compound & theory & remark & result \\
\hline
tetragonal Bi2OS2(001) grown on tetragonal ZrO2(001) & r2SCAN+rVV10 with HSE06 band edges & - & VBO (Bi2OS2 − ZrO2) 3.23 eV; CBO (Bi2OS2 − ZrO2) -1.80 eV \\
orthorhombic Bi2O2S(110) grown on orthorhombic Cd2GeAs4(100) & r2SCAN+rVV10 with HSE06 band edges & - & VBO (Bi2O2S − Cd2GeAs4) -0.90 eV; CBO (Bi2O2S − Cd2GeAs4) -0.40 eV \\
I-42d MgGeAs2(001) on I-42d CdSnP2(100), fit 3 & r2SCAN+rVV10 with dielectric-dependent hybrid r2SCAN band edges & not checked against measurements & VBO (MgGeAs2 − CdSnP2) 0.12 eV \\
rhombohedral LaAlO3(10-14) grown on rhombohedral BiAlO3(11-20) & r2SCAN+rVV10 with HSE06 band edges & this method missed its lab check & VBO (LaAlO3 − BiAlO3) -0.28 eV; CBO (LaAlO3 − BiAlO3) 1.46 eV \\
Pnma PbCl2(001) on R-3m Bi2Te3(0001) & r2SCAN+rVV10 with HSE06 band edges & - & VBO (PbCl2 − Bi2Te3) -1.88 eV; CBO (PbCl2 − Bi2Te3) 2.18 eV \\
rhombohedral GeSb2Te4(0001) grown on trigonal CaCd2P2(0001) & r2SCAN+rVV10 with HSE06 band edges & this method missed its lab check & VBO (GeSb2Te4 − CaCd2P2) -0.16 eV; CBO (GeSb2Te4 − CaCd2P2) -1.66 eV \\
SiC(111)B (F-43m) grown on hexagonal Zr2N2S(0001) & r2SCAN+rVV10 with HSE06 band edges & - & VBO (SiC − Zr2N2S) 0.35 eV; CBO (SiC − Zr2N2S) 1.14 eV \\
orthorhombic Sr3As4(110) grown on tetragonal Pb2ZrTiO6(110) [perovskite (100)] & r2SCAN+rVV10 with HSE06 band edges & - & VBO (Sr3As4 − Pb2ZrTiO6) 2.26 eV; CBO (Sr3As4 − Pb2ZrTiO6) 0.27 eV \\